Q: What does rVV10 give for Mo substituting for W (Mo_W) (site 2 of 2) in trigonal TaNbW2Se8 [P3m1] (1 in 8)?
A: The substitution energy is -0.43 eV.